DFT results

Formula; Space group; Case; Functional; Result
monoclinic benzene (C6H6); P21/c; +3% biaxial strain in the (001) plane; HSE06+D3; "maximum first-shell bond length around carbon 1.084 angstrom; (001) out-of-plane strain -3.302 %"
C₅H₄O₃; P2₁/c; at 2 GPa; HSE06+D3; "maximum first-shell bond length around carbon 1.447 angstrom; ΔV/V_0 -10.63 %"
C₂H₇NS; Cc; -; HSE06+D3; maximum first-shell bond length around carbon 1.093 angstrom
carbon disulphide (CS₂); Pbcn; at 2 GPa; HSE06+D3; "maximum first-shell bond length around carbon 1.539 angstrom; ΔV/V_0 -23.59 %"
C₃H₅N₃O₈; Cmc2₁; at 8 GPa; r2SCAN+D3(BJ); "maximum first-shell bond length around carbon 1.079 angstrom; ΔV/V_0 -20.16 %"
C4H20Cl6Ir2O6; P-1; -; HSE06+D3; maximum first-shell bond length around carbon 1.091 angstrom
Sc2W2BC2; P1; -; r²SCAN; maximum first-shell bond length around carbon 2.364 angstrom
ZrV₂C; Cmcm; -1.2% biaxial strain in the (010) plane; r²SCAN; "maximum first-shell bond length around carbon 2.645 angstrom; (010) out-of-plane strain 0.935 %"
C18H12Br4; P-1; at 2 GPa; r2SCAN+D3(BJ); "maximum first-shell bond length around carbon 1.436 angstrom; ΔV/V_0 -11.92 %"
C₁₉H₁₄F₆N₂; P1̄; at 0.5 GPa; HSE06+D3; "maximum first-shell bond length around carbon 1.508 angstrom; ΔV/V_0 -4.159 %"
C₈H₂₀AsLiO₄; C2/c; at 6 GPa; r2SCAN+D3(BJ); "maximum first-shell bond length around carbon 1.098 angstrom; ΔV/V_0 -23.13 %"
trifluoromethyl iodide (CIF₃); Cmc2₁; -0.75% biaxial strain in the (010) plane; HSE06+D3; "maximum first-shell bond length around carbon 1.335 angstrom; (010) out-of-plane strain -0.001 %"
C₁₈H₁₂; C2/c; at 2 GPa; HSE06+D3; "maximum first-shell bond length around carbon 1.439 angstrom; ΔV/V_0 -11.09 %"
Y₂C₃N₆; C2/m; -1.2% biaxial strain in the (001) plane; r²SCAN; "maximum first-shell bond length around carbon 1.242 angstrom; (001) out-of-plane strain 0.435 %"
C52H32N6; P-1; at 1 GPa; HSE06+D3; "maximum first-shell bond length around carbon 1.474 angstrom; ΔV/V_0 -6.943 %"
C₄H₁₂I₄N₂; P1̄; -; HSE06; maximum first-shell bond length around carbon 1.091 angstrom
C₂₀H₁₀N₂; P1̄; -; r2SCAN+D3(BJ); maximum first-shell bond length around carbon 1.444 angstrom
WMoC; Pca21; -0.8% uniaxial strain along [001]; r²SCAN; "maximum first-shell bond length around carbon 2.131 angstrom; mean transverse strain ε_trans 0.240 %"
Ta2Mo4C3; C2/m; -2.4% biaxial strain in the (001) plane; r²SCAN; "maximum first-shell bond length around carbon 2.152 angstrom; (001) out-of-plane strain 1.969 %"
C₁₄H₁₄B₂N₂O₁₂Pt; P1̄; at 4.5 GPa; r2SCAN+D3(BJ); "maximum first-shell bond length around carbon 1.570 angstrom; ΔV/V_0 -14.72 %"
C₂H₆Zn; P2₁/c; at 8 GPa; HSE06+D3; "maximum first-shell bond length around carbon 1.089 angstrom; ΔV/V_0 -30.66 %"
C₃BrN; P2₁/m; at 4 GPa; HSE06+D3; "maximum first-shell bond length around carbon 1.350 angstrom; ΔV/V_0 -23.57 %"
C₂I₄O₂Pt₂; C2/c; at 2 GPa; HSE06+D3; "maximum first-shell bond length around carbon 1.137 angstrom; ΔV/V_0 -15.94 %"
C₆H₂F₄O₂; P2₁/c; at 1 GPa; HSE06+D3; "maximum first-shell bond length around carbon 1.385 angstrom; ΔV/V_0 -5.902 %"
Sn₄Ge₁₀SiC; P1; -2.25% biaxial strain in the (001) plane; r²SCAN; "maximum first-shell bond length around carbon 2.254 angstrom; (001) out-of-plane strain 1.604 %"
C₁₀H₁₈Br₂N₄S₂Sn; P1̄; -; r2SCAN+D3(BJ); maximum first-shell bond length around carbon 1.349 angstrom
C₅H₁₀CdN₄O₄S₂; P2₁2₁2₁; -; r2SCAN+D3(BJ); maximum first-shell bond length around carbon 1.327 angstrom
C₆H₁₂Se₂; P1̄; at 1 GPa; HSE06+D3; "maximum first-shell bond length around carbon 1.487 angstrom; ΔV/V_0 -9.223 %"
C₆H₂B₂Cl₂O₄; P1̄; at 2 GPa; HSE06+D3; "maximum first-shell bond length around carbon 1.390 angstrom; ΔV/V_0 -13.16 %"
C₄₀H₂₄S₂; P1̄; -; rVV10; maximum first-shell bond length around carbon 1.491 angstrom
YCrFeCoC; Pmmm; -1.5% biaxial strain in the (001) plane; PBEsol; "maximum first-shell bond length around carbon 2.001 angstrom; (001) out-of-plane strain 0.819 %"
CH₃N₃O₂Se; P1̄; -; HSE06+D3; maximum first-shell bond length around carbon 1.089 angstrom